crystal	case	method	remark	result
amorphous multicomponent oxide with In, Ga and Zn cations in a mole ratio of 10:1:1	In atom (bonded to 5 O; 2.49 Å from the defect) at an O vacancy holding two H (charge 0; as two H on metals; the missing O was bonded to 3 In and 1 Ga; nearest metals Ga at 1.8 Å, In at 2.3 Å, In at 2.4 Å, In at 2.5 Å and In at 3.6 Å)	LAK on r2SCAN geometries	such values missed their lab check, which had only other elements; a learned potential made the glass; includes a lasting rearrangement of the glass	¹¹⁵In NQCC (C_Q) 148 MHz
amorphous In-Ga-O with In:Ga = 3:1	In atom (bonded to 6 O; 3.19 Å from the defect) at an O vacancy (charge +2; the missing O was bonded to 3 In; nearest metals In at 2.5 Å, In at 2.6 Å, In at 2.9 Å, Ga at 3.1 Å and In at 3.2 Å)	DFT (r2SCAN)	such values missed their lab check, which had only other elements; a learned potential made the glass; includes a lasting rearrangement of the glass	¹¹⁵In NQCC (C_Q) 184 MHz; asymmetry parameter of the nuclear quadrupole interaction 0.49
amorphous In-Zn-O with In:Zn = 5:1	In atom (bonded to 5 O and 1 H; to 5 O without the defect; 2.04 Å from the defect) at interstitial H (charge -1; as H on metal; nearest metals In at 1.9 Å, In at 2.0 Å, In at 2.8 Å, Zn at 3.0 Å and In at 3.2 Å)	HSE06 on r2SCAN geometries	such values missed their lab check, which had only other elements; a learned potential made the glass; usually not the lowest form at this charge; includes a lasting rearrangement of the glass	¹¹⁵In NQCC (C_Q) 167 MHz
amorphous multicomponent oxide with In, Ga and Zn cations in a mole ratio of 3:1:1	In atom (bonded to 6 O; 2.70 Å from the defect) at interstitial H (charge +1; as a hydroxyl; nearest metals Zn at 2.4 Å, Zn at 2.4 Å, In at 2.7 Å, In at 2.9 Å and Ga at 3.0 Å)	LAK on r2SCAN geometries	such values missed their lab check, which had only other elements; a learned potential made the glass	¹¹⁵In NQCC (C_Q) -168 MHz
amorphous In-Zn-O with In:Zn = 2:1	In atom (with a share of the trapped electrons; neighbours O at 2.06, 2.13, 2.19 and 2.28 Å; nearest metal In at 2.78 Å; 1.75 Å from the defect) at an O vacancy holding one H (charge -1; as H on metal; the missing O was bonded to 3 In; nearest metals In at 1.7 Å, In at 1.9 Å, In at 2.2 Å, In at 3.3 Å and In at 3.7 Å)	HSE06 on r2SCAN geometries	such values missed their lab check, which had only other elements; a learned potential made the glass; it may ionize in a larger cell; metals trap two of the electrons, and in HSE06 such forms are almost never as stable as charge +1; the sign means little, as η is near 1	¹¹⁵In NQCC (C_Q) -139 MHz; asymmetry parameter of the nuclear quadrupole interaction 0.90
amorphous In-Ga-O with In:Ga = 2:1	In atom (with a share of the trapped electrons; neighbours O at 2.16, 2.18, 2.18 and 2.21 Å; nearest metal In at 2.83 Å; 2.98 Å from the defect) at interstitial H (charge -1; as a hydroxyl; nearest metals In at 2.8 Å, In at 2.9 Å, Ga at 2.9 Å, In at 3.0 Å and In at 3.1 Å)	HSE06 on r2SCAN geometries	such values missed their lab check, which had only other elements; a learned potential made the glass; metals trap two of the electrons, and in HSE06 such forms are almost never as stable as charge +1; includes a lasting rearrangement of the glass	¹¹⁵In NQCC (C_Q) 243 MHz; asymmetry parameter of the nuclear quadrupole interaction 0.69
amorphous In-Ga-O with In:Ga = 1:2	In atom (bonded to 5 O; to 6 O without the defect; 3.12 Å from the defect) at an O vacancy (charge 0; the missing O was bonded to 3 Ga; nearest metals Ga at 1.5 Å, Ga at 1.6 Å, Ga at 2.6 Å, In at 3.1 Å and Ga at 3.4 Å)	HSE06 on r2SCAN geometries	such values missed their lab check, which had only other elements; a learned potential made the glass	¹¹⁵In NQCC (C_Q) -416 MHz
amorphous multicomponent oxide with In, Ga and Zn cations in a mole ratio of 3:2:1	In atom (bonded to 5 O at 2.02 to 2.38 Å), defect-free, quenched sample 7	DFT (r2SCAN)	such values missed their lab check, which had only other elements; a learned potential made the glass	¹¹⁵In NQCC (C_Q) 214 MHz; asymmetry parameter of the nuclear quadrupole interaction 0.71
amorphous In2O3	In atom (bonded to 6 O; 2.78 Å from the defect) at interstitial H (charge -1; as a hydroxyl; nearest metals In at 2.6 Å, In at 2.7 Å, In at 2.8 Å, In at 3.5 Å and In at 3.6 Å)	HSE06 on r2SCAN geometries	such values missed their lab check, which had only other elements; a learned potential made the glass; the structure isn't a minimum in HSE06; it may ionize in a larger cell; metals trap two of the electrons, and in HSE06 such forms are almost never as stable as charge +1; includes a lasting rearrangement of the glass	¹¹⁵In NQCC (C_Q) 265 MHz